Simulation summary

Ni$_{4}$Ag (C2/m) was studied in HSEsol, where its N(E) within ~0.4 eV of E$_{F}$ equals 0.274 states/eV per atom, its spin polarization near E$_{F}$ equals -26.99 % and its largest atomic spin magnetic moment equals 1.059 μ_B.

CaNiPb (P4/nmm) was studied in WC (remark: without LO-TO splitting), where its highest optical phonon frequency at Γ equals 187 cm^-1.

Within r2SCAN, GaAl$_{3}$As$_{2}$Sb$_{2}$ (P3m1) (strained +3.38% in shear between [0001] and [11$\bar{2}$0]) is found to have a mean nearest-neighbour (NN) spacing of 2.518 Å, a shortest Al–X distance (X in the first shell) of 2.472 Å and a distance from aluminum to the furthest atom in its first coordination sphere of 2.670 Å.

Within r2SCAN, Ca$_{4}$PAsBr$_{2}$ (P2/m) is found to have an orientationally averaged effective hole mass (harmonic average) of 0.729 m₀.

Within SevenNet-0 (machine-learned potential), rutile-type IrO$_{2}$ (ε_[001] = +1.5%, uniaxial) is found to have a total energy per atom referenced to zero strain of 1.778 meV atom⁻¹ and a longitudinal stress in uniaxial tension (+) or compression (−) of 3.412 GPa.

Pd$_{3}$PtAg$_{4}$ (C222) was studied in r2SCAN, where its mean Pt–neighbor distance (12 nearest neighbors) equals 2.829 Å.

MnCoZn$_{4}$ (P4/mmm) (ε_[100] = -2%, uniaxial) was studied in PBEsol, where its average volume per atom equals 12.5 Å³/atom.

Within r2SCAN, Ba$_{4}$Y$_{3}$LuO$_{10}$ (Cm) (-3% (010) biaxial strain, out-of-plane dimension fixed) is found to have a calculated minimum vertical band gap of 3.086 eV.

Within PBEsol, RbAsCl3F (P1) is found to have a lowest optical-branch frequency at the BZ center (negative for an imaginary mode) of 44.34 cm^-1.

Within B3LYP, Li$_{2}$PbSe$_{3}$ (Imm2) is found to have a calculated minimum vertical band gap of 1.625 eV, a G$_{H}$ of 12.01 GPa, a Hill Young's modulus E$_{H}$ of 30.93 GPa, a ν$_{VRH}$ of 0.288, a longitudinal sound speed in the polycrystalline material of 2.973 km s⁻¹ and a polycrystalline shear wave velocity of 1.622 km s⁻¹.

LaAuSO$_{2}$ (P2$_{1}$) (-2.4% equibiaxial strain in (001)) was studied in HSE06, where its length of lattice vector a equals 3.949 Å, its cell length b equals 6.680 Å, its c equals 7.652 Å, its mass density equals 6.711 g cm⁻³, its mean nearest-neighbour (NN) spacing equals 2.125 Å and its shortest S–X distance (X in the first shell) equals 2.315 Å.

Within PET-OMat-S (machine-learned potential), GaBiS2 (P2/c) (remark: without LO-TO splitting) is found to have a highest optical phonon frequency at Γ of 337 cm^-1.